Computed values

With r2SCAN on r2SCAN+rVV10 geometries, we obtain for a surface Ir atom (bonded to 9 Ir, and to I and Hf of the adsorbate; 1.2 Å below the adsorbate-free surface's top heavy atom) beside intact adsorbed HfI4 on (111) surface of iridium with 25% of its fcc hollows occupied by oxygen in a 2×2 superstructure (adsorbed at an areal density of 0.98/nm²) (remark: partly dissociated, with a bond stretched by over 18%; at best metastable, as a reacted form is lower; a bond of the surface opens) a Bader charge of Ir (ground state) of -0.17 e and a Bader charge of Ir (with the core hole, counting its charge) of -0.30 e.